Compound, Symmetry, Case, Theory, Remark, Result
tetragonal ordered Mg₀.₆Hg₀.₄Se, "I-4m2, tetragonal", positive charge carriers (holes), r²SCAN+SOC, "The undoped crystal's own electrons and holes change the coefficient by 10 μV/K or more up to 10¹⁸ per cm³ at 900 K, and the second set's often at heavier doping and lower temperature too. Those values hang on the gap, and on giving electrons and holes the same relaxation time. r2SCAN usually makes a gap too narrow. HSE06 gives these bands a gap of 1.35 eV", Seebeck coefficient at 600 K and a carrier concentration of 1e+18 cm⁻³ 648 uV/K; Seebeck coefficient at 600 K and a carrier concentration of 1e+19 cm⁻³ 450 uV/K; Seebeck coefficient at 600 K and a carrier concentration of 1e+20 cm⁻³ 257 uV/K; Seebeck coefficient at 600 K and a carrier concentration of 1e+21 cm⁻³ 79 uV/K
hexagonal VAlY₃S₇, "P6₃, hexagonal", -, r2SCAN meta-GGA, -, 298 K rms displacement ⟨u_c²⟩^(1/2) of yttrium atoms 0.088 angstrom; rms displacement of Y perpendicular to c at 298 K 0.090 angstrom; 298 K rms displacement ⟨u_c²⟩^(1/2) of aluminum atoms 0.076 angstrom; rms displacement of Al perpendicular to c at 298 K 0.091 angstrom; 298 K rms displacement ⟨u_c²⟩^(1/2) of vanadium atoms 0.078 angstrom; rms displacement of V perpendicular to c at 298 K 0.079 angstrom
Ti2FeNiSb2, R3m, -, r2SCAN meta-GGA, -, 298 K rms displacement ⟨u_c²⟩^(1/2) of antimony atoms 0.062 angstrom; rms displacement of Sb perpendicular to c at 298 K 0.062 angstrom
ZnScAlS4, Imma, -, r2SCAN meta-GGA, -, averaged Zn self-IFC 95 N/m; averaged Sc self-IFC 159 N/m; averaged Al self-IFC 117 N/m; averaged S self-IFC 140 N/m
BaGaAlTe4, P4/nbm, -, r²SCAN+rVV10 and r²SCAN, -, frequency of the strongest Raman-active phonon 125 cm⁻¹; integrated intensity of the strongest Raman line as a percentage of the total 33; scattering efficiency of the strongest Raman line 7100 ×10⁻⁹ per cm per sr; Raman efficiency (total) 21000 ×10⁻⁹ per cm per sr; average electronic dielectric constant 6.85
Pb4Zr3TiO12, I4mm, -, r2SCAN meta-GGA, signs depend on the cell's orientation, frequency-doubling coefficient d31 8.51 pm/V; frequency-doubling coefficient d33 0.81 pm/V
tetragonal W₇Ti, "P4/mmm, tetragonal", -, r2SCAN meta-GGA, -, averaged Ti self-IFC 237 N/m; averaged W self-IFC 303 N/m
hexagonal CuBaAs, "P-6m2, hexagonal", -, r²SCAN+SOC, "The undoped crystal's own electrons and holes change the coefficient by 10 μV/K or more up to 10¹⁸ per cm³ at 300 K, up to 10¹⁹ at 600 K and up to 10²⁰ at 900 K, and the second set's often at heavier doping and lower temperature too. Those values hang on the gap, and on giving electrons and holes the same relaxation time. r2SCAN usually makes a gap too narrow. HSE06 gives these bands a gap of 0.55 eV", undoped conductivity σ divided by scattering time τ at 300 K 0.26 ×10¹⁸ per Ω m s; undoped conductivity σ divided by scattering time τ at 600 K 3.1 ×10¹⁸ per Ω m s; undoped conductivity σ divided by scattering time τ at 900 K 8.5 ×10¹⁸ per Ω m s